Calculated properties

Within GGA-PBEsol, tetragonal Cu2FeInSe4 (I-42m) is found to have an E_f of -0.25 eV per atom.
Within GGA-PBEsol, cubic Pt3Rh (Pm-3m) is found to have a density of states within about 0.2 eV of the Fermi energy of 1.765 states/eV per atom, an average Fermi velocity of 3.561 10⁵ m/s, a ħω_p (directional average) of 8.362 eV and a direction-averaged ρλ of 3.479 10⁻¹⁶ Ω m².
Within r²SCAN, cubic CrMoV2 (Fm-3m) (+1.5% uniaxial strain along [110]) is found to have a density of states within about 0.2 eV of the Fermi energy of 0.831 states/eV per atom and an average Fermi velocity of 5.122 10⁵ m/s.
Within HSE, TaMo2 (P4/nmm) is found to have a density of states within about 0.2 eV of the Fermi energy of 0.336 states/eV per atom.
Within SG4, orthorhombic ordered Ta3Mo0.5W1.5 (Amm2) is found to have a density of states within about 0.2 eV of the Fermi energy of 0.829 states/eV per atom.
tetragonal ordered Mo0.5W1.5Nb (P4/mmm) was studied in GGA-PBEsol, where its density of states within about 0.2 eV of the Fermi energy equals 0.420 states/eV per atom, its G_Hill equals 118.4 GPa, its Young's modulus (Voigt–Reuss–Hill average) equals 309.8 GPa, its second-order elastic constant C11 equals 458.2 GPa, its second-order elastic constant C12 equals 175.7 GPa and its second-order elastic constant C13 equals 174.8 GPa.
rhombohedral Al3As7Ga2In2 (R3m) was studied in r²SCAN, where its E_f equals -0.49 eV per atom.
tetragonal ordered ZnS0.25Se0.75 (I-42m) was studied in LDA, where its atomic volume equals 21.4 Å3/atom.
tetragonal GaIrZr4 (I422) was studied in vdW-DF-C09, where its atomic volume equals 19.5 Å3/atom.
rhombohedral AlGaI6Sn (R3) was studied in rVV10, where its E_f equals -0.88 eV per atom.
TaRh (P4/mmm) was studied in PBEsol+DMFT, where its max. long-lived d moment (PM state) equals 0.037 μ_B, its maximum short-time (τ = 0) d-shell moment equals 1.253 μ_B and its quasiparticle mass enhancement 1/Z equals 1.035.
Measurements on MgSe (phase not stated) find a formation enthalpy of -65.2 kcal/mol (298 K). NiAs-type magnesium selenide was studied in RPA@r2SCAN, where its E_f equals -1.51 eV per atom.